formula	symmetry	case	theory	remark	result
As<sub>2</sub>SSe<sub>2</sub>	-	free-standing 2D crystal	DFT-LDA	-	directionally averaged hole effective mass (harmonic mean) 0.406 m_0
Ge<sub>3</sub>Si<sub>2</sub>Sn	No. 44	-	r2SCAN meta-GGA	-	directionally averaged hole effective mass (harmonic mean) 0.112 m_0
S<sub>3</sub>SeSn<sub>2</sub>	No. 8	free-standing 2D crystal, 3 layers	DFT-LDA	-	directionally averaged hole effective mass (harmonic mean) 0.444 m_0
MgO<sub>4</sub>SiZn	No. 12	-	DFT (PBE)	-	directionally averaged hole effective mass (harmonic mean) 3.150 m_0
Na<sub>2</sub>SSe<sub>2</sub>	No. 36	-	DFT (PBEsol)	-	directionally averaged hole effective mass (harmonic mean) 0.362 m_0; alloy formation enthalpy from the Cmc21 parent compounds Na<sub>2</sub>S<sub>3</sub> and Na<sub>2</sub>Se<sub>3</sub> 31.75 meV atom⁻¹
Hf<sub>2</sub>O<sub>8</sub>SiSn	No. 71	-	DFT (PBE)	-	directionally averaged hole effective mass (harmonic mean) 1.674 m_0
WMoS4	Pmmn	sheet, 1 layer	DFT (PBE)	doubtful	directionally averaged hole effective mass (harmonic mean) 0.486 m_0
3R-molybdenum disulphide	No. 160	free-standing 2D crystal, 2 layers	PBE+D3(BJ)	-	directionally averaged hole effective mass (harmonic mean) 0.965 m_0
LaO<sub>8</sub>Ta<sub>2</sub>Y	No. 3	-	DFT (PBE)	-	directionally averaged hole effective mass (harmonic mean) 2.086 m_0
Cl<sub>3</sub>Cu<sub>4</sub>I	No. 215	-	GFN1-xTB (tight binding)	-	directionally averaged hole effective mass (harmonic mean) 1.949 m_0; Voigt–Reuss–Hill shear modulus 14.11 GPa; Young's modulus (Voigt–Reuss–Hill average) 39.11 GPa; highest Γ-point phonon frequency of the simulation cell 237.8 1/cm; alloy formation enthalpy from the F-43m parent compounds CuI and CuCl 10.08 meV atom⁻¹; ν<sub>VRH</sub> 0.386
Hf2ZrS6	C2/m	-	RPBE	-	directionally averaged hole effective mass (harmonic mean) 0.657 m_0
In<sub>2</sub>SeTe	No. 8	free-standing 2D crystal, 2 layers	rev-vdW-DF2	-	directionally averaged hole effective mass (harmonic mean) 2.146 m_0
GaInSeTe	No. 160	free-standing 2D crystal, 1 layer	PBE+D3(BJ)	-	directionally averaged hole effective mass (harmonic mean) 0.203 m_0
SnBiSbTe4	C2/m	-	r²SCAN+rVV10	-	directionally averaged hole effective mass (harmonic mean) 0.150 m_0
Al<sub>3</sub>F<sub>12</sub>Y	No. 229	-	DFT (PBEsol)	doubtful	directionally averaged hole effective mass (harmonic mean) 4.532 m_0
ε-molybdenum(VI) oxide	-	free-standing 2D crystal, 2 layers	GLLB-SC	-	directionally averaged hole effective mass (harmonic mean) 1.355 m_0